Computed values

Calculations on RuAlAcO6 [P-31c, no. 163] with DFT (r2SCAN) yield a volume per atom of 13.2 Å^3/atom.
Calculations on Rh3NiCa2Sb4 [P-4m2, no. 115] with DFT (r2SCAN) yield a volume per atom of 21.1 Å^3/atom.
With DFT (r2SCAN), we obtain for Cr2Pt9In [P4/mmm] a volume per atom of 15.3 Å^3/atom.
With DFT (r2SCAN), we obtain for Cu3B6O12·H2O [Fdd2] a volume per atom of 7.9 Å^3/atom.
Calculations on Bi3Sc5S [P6_3/mcm, no. 193] with DFT (r2SCAN) yield a volume per atom of 22.5 Å^3/atom.
With DFT (r2SCAN), we obtain for Al3Sc9O2 [P-3m1, no. 164] a volume per atom of 18.3 Å^3/atom.
Calculations on Ag2CaSrCl6 [R3, no. 146] with r²SCAN+rVV10 yield a volume per atom of 26.3 Å^3/atom.
Calculations on BiAgCa [P6_3/mmc, no. 194] with r²SCAN+rVV10 yield a volume per atom of 26.7 Å^3/atom.